- ScInN2 (scandium indium nitride) (R-3m, no. 166), +1.5% biaxial strain in the (0001) plane, other dimensions held: AM05 softest optical mode frequency at q = 0 (negative if unstable) 128.5 1/cm
- ZrTiSe2Te2, sheet, +3% biaxial strain in its plane: PET-MAD-S 1.6 (machine-learned potential) softest optical mode frequency at q = 0 (negative if unstable) 41.50 1/cm
- 3R-MoSe2 (R3m): rev-vdW-DF2 softest optical mode frequency at q = 0 (negative if unstable) 165.1 1/cm
- Zr2TiSnTe8 (P2/m): MACE-MPA-0 (machine-learned potential) softest optical mode frequency at q = 0 (negative if unstable) 22.42 1/cm
- Cd2SeTe (R-3m), on the lattice of Sn2SeTe: DFT-LDA softest optical mode frequency at q = 0 (negative if unstable) -64.08 1/cm
- Mg3SSe2 (P3m1, no. 156): GGA-PBEsol softest optical mode frequency at q = 0 (negative if unstable) 45.47 1/cm, mean electronic dielectric constant ε∞ 4.581, n∞ (orientational average) 2.140, extraordinary minus ordinary refractive index -0.004
- ZrSi3O8 (P2/m, no. 10): MACE-MPA-0 (machine-learned potential) softest optical mode frequency at q = 0 (negative if unstable) 169.0 1/cm
- SnMoS4 (tin molybdenum sulfide) (P-6m2, no. 187), -0.75% biaxial strain in the (0001) plane: PBE+D3(BJ) softest optical mode frequency at q = 0 (negative if unstable) 35.38 1/cm